DFT results

Calculations on the reaction OctPO3H2* → OctPO3H2 at a full inhibitor layer of octylphosphonic acid (bound by OctPO3H2 + OH* → PC8H17O3* + H* + H2O; 5.0 per nm²) on a-HfO₂ with a surface OH coverage of 6.7 per nm² (A = 1.19 nm² per cell) with transition-state theory on rev-vdW-DF2//r2SCAN+rVV10 (remark: r2SCAN+rVV10 missed its lab check on layers' densities and losses; from a constrained structure, not a true saddle; one patch of a glass that a learned potential made; the loss may only thin the layer; with estimated vibrations) yield a log10(net TOF / s⁻¹) at 150 °C, without competing reactions of -0.4, a log10(net TOF / s⁻¹) at 250 °C, without competing reactions of 4.2, a log10(net TOF / s⁻¹) at 350 °C, without competing reactions of 7.2 and a log10(net TOF / s⁻¹) at 450 °C, without competing reactions of 9.4.
Calculations on the reaction C3H9Si* + HNMe2 → C5H15NSi + H* (HNMe2 = dimethylamine) at a full inhibitor layer of (dimethylamino)trimethylsilane (bound by SiMe3(NMe2) + H* → SiC3H9* + C2H7N; 0.7 per nm²) on methyl-terminated amorphous SiO₂ with residual OH (2.8 Si-CH₃ and 1.4 OH per nm²), a model of SiOCH (cell footprint 1.45 nm², gas pressure set to 10 Pa) with transition-state theory on optB88-vdW//r2SCAN+rVV10 (remark: r2SCAN+rVV10 missed its lab check on layers' densities and losses; a higher saddle may lie on the way; one patch of a glass that a learned potential made; the slab may have a lower form) yield a log10(net TOF / s⁻¹) at 150 °C, without competing reactions of -9.2, a log10(net TOF / s⁻¹) at 250 °C, without competing reactions of -7.6, a log10(net TOF / s⁻¹) at 350 °C, without competing reactions of -6.5 and a log10(net TOF / s⁻¹) at 450 °C, without competing reactions of -5.7.
With transition-state theory on optB88-vdW//r2SCAN+rVV10, we obtain for the reaction [C3H7O]* + Ru(EtCp)2 → EtCp* + [C3H7O]Ru(EtCp) (Ru(EtCp)2 = bis(ethylcyclopentadienyl)ruthenium) at a full inhibitor layer of isopropanol (bound by iPrOH → C3H7O* + ½ H2; 3.4 per nm²) on bare Cu(111) (1.48 nm² cell, gas at 10 Pa) (remark: not checked against measurements; a lower path may exist; an inhibitor lifts off the surface, over an unknown barrier; from a constrained structure, not a true saddle; includes a rearrangement of the surface; the products lie above the transition state; the top may be a constrained point on the way into the layer; with estimated vibrations) a log10(net TOF / s⁻¹) at 150 °C, without competing reactions of -24.3, a log10(net TOF / s⁻¹) at 250 °C, without competing reactions of -19.0 and a log10(net TOF / s⁻¹) at 350 °C, without competing reactions of -15.4.
With transition-state theory on r2SCAN+rVV10, we obtain for the reaction C2H5O* → C2H4O + H* at a full inhibitor layer of ethanol (bound by EtOH → C2H5O* + ½ H2; 6.7 per nm²) on bare TiN(100) (1.78 nm² cell) (remark: this method missed its lab check on layers' densities and losses; a structure isn't fully relaxed; an approximate top, which may be no true saddle; other bonds change too; the reference surface relaxed to a lower form; the saddle may be that of another motion; with estimated vibrations) a log10(net TOF / s⁻¹) at 150 °C, without competing reactions of -20.4, a log10(net TOF / s⁻¹) at 250 °C, without competing reactions of -13.9, a log10(net TOF / s⁻¹) at 350 °C, without competing reactions of -9.5 and a log10(net TOF / s⁻¹) at 450 °C, without competing reactions of -6.3.
Calculations on the reaction [C4H9S]* + Mo(C6H6)2 → [C4H9S]Mo(C6H6)* + C6H6 at a full inhibitor layer of butanethiol (bound by BuSH → C4H9S* + ½ H2; 6.1 per nm²) on clean (110) facet of W (cell footprint 1.48 nm², gas pressure set to 10 Pa) with transition-state theory on optB88-vdW//r2SCAN+rVV10 (remark: not checked against measurements; a structure isn't fully relaxed; from a constrained structure, not a true saddle; the final products' energy is unknown; with estimated vibrations) yield a log10(net TOF / s⁻¹) at 150 °C, without competing reactions of -102.0, a log10(net TOF / s⁻¹) at 250 °C, without competing reactions of -82.6 and a log10(net TOF / s⁻¹) at 350 °C, without competing reactions of -69.4.
With transition-state theory on optB88-vdW//r2SCAN+rVV10, we obtain for the reaction O-[C3H9Si]* + Hf(NMe2)4 → O-Hf(NMe2)3* + [C3H9Si]NMe2 (Hf(NMe2)4 = tetrakis(dimethylamido)hafnium) at a full inhibitor layer of (dimethylamino)trimethylsilane (bound by SiMe3(NMe2) → SiC3H9* + C2H6N*; 1.1 per nm²) on Ru(0001), with a quarter layer of O in hcp hollows (2×2) (1.76 nm² cell, gas at 10 Pa) (remark: not checked against measurements; a higher saddle may lie on the way; an unconfirmed saddle; the separated products may be too high; with estimated vibrations) a log10(net TOF / s⁻¹) at 150 °C, without competing reactions of -3.7, a log10(net TOF / s⁻¹) at 250 °C, without competing reactions of -4.1 and a log10(net TOF / s⁻¹) at 350 °C, without competing reactions of -4.3.
With transition-state theory on r2SCAN+rVV10, we obtain for the reaction WF6 → WF5* + F* at a full inhibitor layer of (dimethylamino)trimethylsilane (bound by SiMe3(NMe2) + H* → SiC3H9* + C2H7N; 2.7 per nm²) on a-Al₂O₃ with a surface OH coverage of 7.2 per nm² (cell footprint 1.11 nm², gas pressure set to 10 Pa) (remark: not checked against measurements; one patch of a glass that a learned potential made; the product can fall back, so it assumes a further step that takes 1 s; the slab has a lower form; with estimated vibrations) a log10(net TOF / s⁻¹) at 250 °C, without competing reactions of -20.5, a log10(net TOF / s⁻¹) at 400 °C, without competing reactions of -18.8 and a log10(net TOF / s⁻¹) at 550 °C, without competing reactions of -17.8.
With transition-state theory on rev-vdW-DF2//r2SCAN+rVV10, we obtain for the reaction O-[C3H9Si]* + HfCl4 → O-HfCl3* + [C3H9Si]Cl at a full inhibitor layer of (dimethylamino)trimethylsilane (bound by SiMe3(NMe2) + H* → SiC3H9* + C2H7N; 3.4 per nm²) on OH/H-terminated Si(100)-(2×1) (one of each per dimer, all OH on the same side of the dimer row) (cell footprint 1.18 nm², gas pressure set to 10 Pa) (remark: not checked against measurements; from a constrained structure, not a true saddle; the final products' energy is unknown; with estimated vibrations) a log10(net TOF / s⁻¹) at 150 °C, without competing reactions of -39.2, a log10(net TOF / s⁻¹) at 250 °C, without competing reactions of -31.9 and a log10(net TOF / s⁻¹) at 350 °C, without competing reactions of -27.0.
Calculations on the reaction [C5H4N]H* + HfCl4 → [C5H4N]HfCl3* + HCl at a full inhibitor layer of pyridine (bound by pyridine → C5H4N* + H*; 2.0 per nm²) on amorphous MoO₃ with 4.1 OH/nm² (model of the native oxide on Mo) (cell footprint 1.46 nm², gas pressure set to 10 Pa) with transition-state theory on r2SCAN+rVV10 (remark: not checked against measurements; a structure isn't fully relaxed; from a constrained structure, not a true saddle; its electronic state is in doubt; one patch of a glass that a learned potential made; with estimated vibrations) yield a log10(net TOF / s⁻¹) at 150 °C, without competing reactions of -13.9, a log10(net TOF / s⁻¹) at 250 °C, without competing reactions of -8.7 and a log10(net TOF / s⁻¹) at 350 °C, without competing reactions of -5.1.
With transition-state theory on r2SCAN+rVV10, we obtain for the reaction Hf(MeCp)2Me(OMe) → C14H19HfO* + H* (by C-H scission; Hf(MeCp)2Me(OMe) = methoxo(methyl)bis(methylcyclopentadienyl)hafnium) on clean (110) surface of NiAl (cell footprint 0.92 nm², gas pressure set to 10 Pa) (remark: this method missed its lab check on sticking probabilities; assumes that the H is carried off) a log10(net TOF / s⁻¹) at 150 °C, without competing reactions of 0.1, a log10(net TOF / s⁻¹) at 250 °C, without competing reactions of -0.6, a log10(net TOF / s⁻¹) at 350 °C, without competing reactions of -1.0 and a log10(net TOF / s⁻¹) at 450 °C, without competing reactions of -1.3.